DFT results

Al₂GaAs₂Sb (Imm2) / hybrid DFT (HSE06) / a: 4.131 Å / b: 12.39 Å / unit cell dimension c: 5.831 Å / mass density: 4.399 g/cm³ / average nearest-neighbor distance: 2.491 Å / smallest interatomic separation: 2.465 Å
YAcNa₂S₄ (P2/m), neutral vacant Ac site (Va_Ac), pure-element reservoirs, 32-atom supercell / hybrid DFT (HSE06) (remark: doubtful: it includes the strain energy of another functional's geometry) / defect formation enthalpy ΔH_f: 10.59 eV
ordered In₀.₅Al₀.₅Sb (P4̄m2) / hybrid DFT (HSE06) / calculated widest DOS gap near the Fermi level E_F: 1.245 eV / calculated energy gap between occupied and unoccupied states: 1.245 eV
V₂WTaS₈ (P3m1), neutral W-on-vanadium antisite (W_V) (site 2 of 2), 36-atom host supercell / HSE06+D3(BJ) / total magnetization of the cell: 5.387 μB / largest on-site spin moment: 1.168 μB
Ni₃CoFe₄B₄ (Amm2) / PBEsol+DMFT / largest local d moment surviving at long times in the paramagnet: 1.095 μB / largest instantaneous d-electron local moment: 1.999 μB / quasi-particle mass in units of the bare band mass: 2.267
HfRh3B (Pm-3m), neutral B vacancy, 35-atom cell / r2SCAN+rVV10 / largest on-site spin moment: 0.066 μB
Y₂SbTe(112̄0) surface (R3̄m), 6.5 Å thick layer / DFT-PBEsol / work function Φ: 3.53 eV
BiSbSeTe₂ (R3m), freestanding sheet, number of layers: 1 / PBEsol+D3(BJ) / calculated band-gap energy: 0.77 eV